Computed values

When an O atom (in C2H6ClO3Si; bonded to O and Si) of the adsorbed product of the step O-SiMe2Cl* + O3 → O-SiMeCl(OOOMe)* (earlier: SiMe2Cl2 binds at O-H and loses Cl as HCl) on silanol-terminated SiO2 (α-cristobalite, (101) face) with 4.9 single ≡Si–OH sites per nm² (adsorbed at a surface density of 0.61 × 10¹⁴ per cm²) is calculated with r²SCAN on r²SCAN+rVV10 geometries (remark: the product may have lower forms), the Bader charge of O (ground state) is -0.80 e.
When a surface O atom (bonded to 3 Hf, and to Si of the adsorbate; 1.3 Å below the adsorbate-free surface's top heavy atom) beside the adsorbed product of the step O-Si(OEt)3* + H2O → O-Si(OH)(OEt)2* + EtOH (earlier: Si(OEt)4 binds at O-H and loses OEt as EtOH) on hydroxylated (-111) face of monoclinic-phase HfO2 bearing 2.3 terminal and 2.3 bridging OH groups per square nanometer (adsorbed at a surface density of 0.76 × 10¹⁴ per cm²) is calculated with r²SCAN on r²SCAN+rVV10 geometries (remark: the product may have lower forms), the Bader charge of O (ground state) is -1.44 e and the Bader charge of O (with the core hole, counting its charge) is -0.87 e.